Simulation summary

G0W0@ωB97X-D3(BJ)//ωB97X-D3(BJ) gives gaseous MnOBr (name: bromooxomanganese) (remark: not checked against measurements; spin-contaminated) a binding energy of occupied level 7 (counted from the highest, with levels of like energy grouped) of 12.4 eV, a binding energy of occupied level 8 (counted from the highest, with levels of like energy grouped) of 13.6 eV, a binding energy of occupied level 9 (counted from the highest, with levels of like energy grouped) of 13.9 eV, a binding energy of occupied level 10 (counted from the highest, with levels of like energy grouped) of 14.1 eV, a binding energy of occupied level 11 (counted from the highest, with levels of like energy grouped) of 14.2 eV and a binding energy of occupied level 12 (counted from the highest, with levels of like energy grouped) of 14.5 eV. DD-r2SCAN gives a Sc substitutional on Zn (Sc_Zn) in ZnTe (net spin 0 μB at charge +1 and 1 μB at charge 0) a mass-weighted displacement ΔQ between the charge states (+1/0) of 2.12 amu^½ Å and a largest displacement of an atom between the charge states (+1/0) of 0.06 Å. PBEsol predicts that the band of the O-H stretch of OH bonded to two Al (one mode per cell) at the reacting site after the step O-H* + RuCp2 → O-Ru(C5H5)* + CpH on hydroxylated α-Al2O3(0001), with 15.3 bridging OH per nm² (1.4 nm² cell) (remark: such values missed their lab check in r2SCAN+rVV10; the product may have lower forms) has a harmonic wavenumber of 3698 cm-1. r2SCAN predicts that an O atom (bonded to 1 In and 3 Zn; 3.26 Å from the defect) at interstitial H (charge -1; as H on metal; nearest metals Zn at 1.6 Å, In at 2.6 Å, Zn at 2.7 Å, Ga at 3.1 Å and Zn at 3.1 Å) in amorphous In-Ga-Zn oxide (In:Ga:Zn = 5:1:6) (remark: such values missed their lab check; a learned potential made the glass; usually not the lowest form at this charge; includes a lasting rearrangement of the glass) has a quadrupole coupling C_Q of ¹⁷O of 2.84 MHz and a field-gradient asymmetry η of 0.63.